First-principles data

Crystal, Space group, Functional, Bulk modulus K [GPa]
Sc2In2YN5, R-3m, PET-OMAD-S (machine-learned potential), 178
GaV5, "Cmmm, orthorhombic", PET-OMat-S (machine-learned potential), 165
Cr3Nb, "Immm, orthorhombic", HSE06, 247
lead hexafluorozirconate, "Fm-3m, cubic", PBEsol, 53
Cd2PAt, I-42d, PBEsol, 37
RhTlF6, "R-3, rhombohedral", PET-MAD-S 1.6+D3(BJ) (machine-learned potential), 52
Ga2Li2ScCa, "P-3m1, trigonal", HISS, 42
InNiLa2C, "P4/mmm, tetragonal", HSE06, 81
AlTiNb, "Imma, orthorhombic", PBEsol, 140
GaTi3B, "Cmcm, orthorhombic", PET-OMAD-S (machine-learned potential), 126
AgW5, "Cmmm, orthorhombic", EAM (force field), 255
Al2YSc3N6, "P-3m1, trigonal", PET-OMAD-S (machine-learned potential), 203